First-principles data

## BaIrRhP$_2$ in No. 119, neutral iridium monovacancy, 25-site supercell, all Δμ = 0 relative to the elemental phases
hybrid DFT (HSE06) results
remark: doubtful: it includes the strain energy of another functional's geometry
formation energy E$_f$: 1.99 eV

## NbWGeSi3 in P4mm, neutral Ge vacancy, 24-atom cell, from the pure elements
DFT (r2SCAN) results
formation energy E$_f$: 2.60 eV

## InGa3Sb4 in Pmm2, neutral Ga-on-Sb antisite (next to 4 Ga), 32-atom cell, from the pure elements
MACE-MPA-0 (machine-learned potential) results
formation energy E$_f$: 0.72 eV

## InSe2, neutral Se-on-In antisite in a sheet, 24-atom cell, In-rich
SevenNet-l3i5 (machine-learned potential) results
formation energy E$_f$: 2.41 eV

## Mg$_2$CoZn$_3$ in No. 166, neutral zinc-on-magnesium antisite, 24-site supercell, all Δμ = 0 relative to the elemental phases
DFT (PBEsol) results
remark: doubtful
formation energy E$_f$: 0.47 eV

## ordered CdS0.125Se0.125Te0.75 in R3m, #160, neutral sulfur-on-tellurium antisite defect (S(Te)) (site 3 of 6), relative to the pure elements, supercell of 48 atoms
DFT (PBEsol) results
formation energy E$_f$: -0.42 eV

## TaSn$_2$ in No. 140, neutral tantalum monovacancy, 24-atom simulation cell, Sn-rich chemical potentials
optPBE-vdW results
remark: doubtful: it includes the strain energy of another functional's geometry
formation energy E$_f$: 1.10 eV

## TiPtSe$_3$Te in No. 156, neutral selenium-on-tellurium antisite, 24-site supercell, all Δμ = 0 relative to the elemental phases
MACE-MPA-0 (machine-learned potential) results
remark: doubtful: it includes the strain energy of another functional's geometry
formation energy E$_f$: -0.22 eV

## Cs$_4$AuBr$_3$ in No. 65, neutral gold-on-bromine antisite (site 2 of 2), 32-site supercell, all Δμ = 0 relative to the elemental phases
r²SCAN+D3(BJ)-ATM results
formation energy E$_f$: 3.81 eV

## CaPb$_4$S$_5$ in No. 87, neutral sulfur monovacancy (next to 1 Ca and 5 Pb), 30-site supercell, all Δμ = 0 relative to the elemental phases
hybrid DFT (HSE06) results
remark: doubtful: it includes the strain energy of another functional's geometry
formation energy E$_f$: 2.60 eV

## PdAu$_2$Ag$_5$ in No. 55, neutral gold monovacancy, 32-site supercell, all Δμ = 0 relative to the elemental phases
DFT (PBEsol) results
formation energy E$_f$: 1.28 eV

## Cs$_3$MnO$_3$ in No. 1, neutral oxygen monovacancy (site 3 of 3), 28-site supercell, all Δμ = 0 relative to the elemental phases
hybrid DFT (HSE06) results
formation energy E$_f$: 3.93 eV